DFT results

| crystal | space group | system | functional | minimum Ca–N interatomic distance in charge state +2 [Å] | calcium displacement from the lattice site in the +2 charge state [Å] | minimum Ca–N interatomic distance in charge state +1 [Å] | calcium displacement from the lattice site in the +1 charge state [Å] | minimum Ca–N interatomic distance in charge state 0 [Å] | calcium displacement from the lattice site in the 0 charge state [Å] |
|---|---|---|---|---|---|---|---|---|---|
| ordered Sc₀.₁₂₅Al₀.₈₇₅N | Cm | Ca dopant on a Sc site, ordered alloy | HSE06 | 2.20 | 0.12 | 2.18 | 0.12 | 2.16 | 0.11 |